Task: estimate the PET-OMat-S (machine-learned potential) result for ZrRuCoGa (F-43m).
Answer: Hill shear modulus 79.54 GPa, Hill Young's modulus E_H 207.8 GPa, elastic stiffness constant C11 278.8 GPa, elastic stiffness constant C12 129.0 GPa, elastic stiffness constant C44 82.80 GPa and ν_H 0.306

Task: estimate the MACE-MPA-0 (machine-learned potential) result for AgRh2CoAl4 (R-3m).
Answer: Hill shear modulus 60.24 GPa, Hill Young's modulus E_H 160.8 GPa, elastic stiffness constant C11 273.5 GPa, elastic stiffness constant C12 125.0 GPa, elastic stiffness constant C13 108.3 GPa and elastic stiffness constant C33 237.8 GPa

Task: estimate the MACE-MPA-0 (machine-learned potential) result for Ga5Te6 (C2/m).
Answer: Hill shear modulus 18.09 GPa, Hill Young's modulus E_H 47.34 GPa, ν_H 0.308, longitudinal wave speed c_L in a polycrystal 3.213 km/s, polycrystalline transverse sound velocity 1.692 km/s and elastic Debye temperature θ_D 188.7 K

Task: estimate the SevenNet-0 (machine-learned potential) result for NaPrRuH6 (F-43m).
Answer: Hill shear modulus 21.95 GPa, Hill Young's modulus E_H 58.10 GPa, elastic stiffness constant C11 81.48 GPa, elastic stiffness constant C12 41.52 GPa, elastic stiffness constant C44 23.37 GPa and ν_H 0.323

Q: What does PET-OMat-S (machine-learned potential) give for Fe5Ni6Ge (Immm)?
A: The Hill shear modulus is 77.75 GPa, the Hill Young's modulus E_H is 200.9 GPa, the ν_H is 0.292, the longitudinal wave speed c_L in a polycrystal is 5.554 km/s, the polycrystalline transverse sound velocity is 3.010 km/s and the elastic Debye temperature θ_D is 444.9 K.

Task: estimate the PBEsol result for HfVF6 (Fm-3m).
Answer: Hill shear modulus 36.18 GPa, Hill Young's modulus E_H 95.53 GPa, elastic stiffness constant C11 238.7 GPa, elastic stiffness constant C12 13.40 GPa, elastic stiffness constant C44 12.70 GPa and largest local spin magnetic moment μ_spin 2.619 Bohr magnetons

Task: estimate the PET-OMAD-S (machine-learned potential) result for Sb4As2SeS2 (P1) (P1 order).
Answer: Hill shear modulus 13.75 GPa, Hill Young's modulus E_H 32.60 GPa, ω_max(Γ) of the simulation cell 258.4 cm⁻¹, ΔE relative to the C2/m configuration -3.967 meV/atom, ν_H 0.185 and longitudinal wave speed c_L in a polycrystal 2.578 km/s

Q: What does PET-MAD-S 1.6 (machine-learned potential) give for SrYF5 (C2/c)?
A: The Hill shear modulus is 31.19 GPa, the Hill Young's modulus E_H is 83.06 GPa, the ν_H is 0.332, the longitudinal wave speed c_L in a polycrystal is 5.116 km/s, the polycrystalline transverse sound velocity is 2.567 km/s and the elastic Debye temperature θ_D is 359.0 K.

Task: estimate the MACE-MPA-0+D3(BJ) (machine-learned potential) result for BaBi2ZrO6 (R3).
Answer: Hill shear modulus 16.91 GPa, Hill Young's modulus E_H 47.94 GPa, elastic stiffness constant C11 142.1 GPa, elastic stiffness constant C12 121.4 GPa, elastic stiffness constant C13 67.06 GPa and elastic stiffness constant C33 111.0 GPa

Task: estimate the MACE-MPA-0 (machine-learned potential) result for Cu2FeAlO4 (P-31m).
Answer: Hill shear modulus 55.58 GPa, Hill Young's modulus E_H 143.2 GPa, ω_max(Γ) of the simulation cell 681.8 cm⁻¹, ΔE relative to the P-3m1 configuration 0.447 meV/atom, ν_H 0.289 and longitudinal wave speed c_L in a polycrystal 6.075 km/s

Q: What does SevenNet-l3i5 (machine-learned potential) give for Zr6RuCd2 (P-62m)?
A: The Hill shear modulus is 10.20 GPa, the Hill Young's modulus E_H is 29.32 GPa, the elastic stiffness constant C11 is 88.58 GPa, the elastic stiffness constant C12 is 81.83 GPa, the elastic stiffness constant C13 is 63.69 GPa and the elastic stiffness constant C33 is 105.7 GPa.

Task: estimate the LDA result for PbTaNO2 (P4/mmm).
Answer: Hill shear modulus 118.2 GPa, Hill Young's modulus E_H 302.3 GPa, elastic stiffness constant C11 449.9 GPa, elastic stiffness constant C12 121.8 GPa and elastic stiffness constant C13 121.0 GPa